rev-vdW-DF2//r2SCAN+rVV10 gives the etch step NF3(g) → 2 F (each on 2 Rh) + F (on 3 Rh) + N (on 3 Rh) (NF3 breaking its N-F bond) on uncovered Rh(111) surface (surface unit cell of 0.99 nm²) (remark: not checked against measurements; its electronic state is in doubt; r2SCAN+rVV10's magnetism here may be an artefact) an activation barrier (from the adsorbed state) of 0.01 eV, a transition-state energy (relative to the separated reactants) of -0.40 eV, a reverse barrier of 5.72 eV and an overall barrier (largest rise from any state to a later one) of 0.01 eV.

PBEsol predicts that Mg on Al's site in IrAl (Pm-3m) (remark: not checked against measurements) has a formation energy relative to that of Mg's most stable site (extreme Ir-rich limit, where a native defect costs no energy) of 0.00 eV, a formation energy relative to that of Mg's most stable site (extreme Al-rich limit, where a native defect costs no energy) of 0.00 eV and a formation energy relative to that of Mg's most stable site (chemical potentials midway between their two extremes) of 0.00 eV.

PBEsol predicts that a single tungsten adatom on tantalum (110) subjected to 1.5% in-plane biaxial compression (remark: the same calculation in r2SCAN+rVV10 missed its lab check on metal adatoms) has an adsorption energy from the free atom (negative if bound) of -7.245 eV.

PBEsol predicts that Ni_6 cluster on monolayer WSe$_{2}$ (prior to any reaction with the substrate) (remark: the same calculation in r2SCAN+rVV10 missed its lab check; the flat form isn't level) has an energy of the heaped or upright form less the flat-lying form of -0.71 eV.

rev-vdW-DF2//r2SCAN+rVV10 predicts that the reaction [C8H20NSi]* + Hf(NMe2)4 → NMe2* + [C8H20NSi]Hf(NMe2)3* (Hf(NMe2)4 = tetrakis(dimethylamido)hafnium) at a full inhibitor layer of butyl(dimethylamino)dimethylsilane (bound by SiMe2(nBu)(NMe2) → SiC8H20N* + ½ H2; 1.3 per nm²) on Cu (111), bare (1.48 nm² surface unit cell) (remark: not checked against measurements; from a constrained structure, not a true saddle) has a transition-state energy (relative to the separated reactants) of 1.41 eV and an activation barrier (from the adsorbed state) of 2.16 eV.

r²SCAN predicts that a B interstitial in aluminum (Al) (Fm-3m) (B at its preferred site, with 6 Al in its coordination shell) (remark: rough, from a coarse k-mesh) has a relaxation volume of 7.6 Å³.

ωB97M-V/C-PCM//B3LYP-D4 predicts that the oxidation of the Si–H bond in the silicon cluster model SiH(SiH$_{3}$)$_{2}$–H by aqueous H$_{2}$O$_{2}$ (3 extra explicit H2O, [etchant] = 1 M, multistep oxidation pathway) (remark: this method missed its lab check) has a Gibbs energy of the reactant complex relative to the separated reactants (25 °C) of 36.2 kJ/mol, a Gibbs energy of the intermediate relative to the separated reactants (adduct, 25 °C) of 118.3 kJ/mol, a Gibbs energy of the second transition state relative to the separated reactants (H-O forms, Si-H breaks and O-O breaks, 25 °C) of 148.9 kJ/mol and a Gibbs energy of the product complex relative to the separated reactants (25 °C) of -382.5 kJ/mol.

r2SCAN+rVV10//rev-vdW-DF2 predicts that surface-bound CH$_{4}$ on IrSi (011) in the b < a < c axis setting, Si-terminated (remark: the same calculation in rev-vdW-DF2 missed its lab check) has an adsorption energy (negative if bound) of -0.19 eV.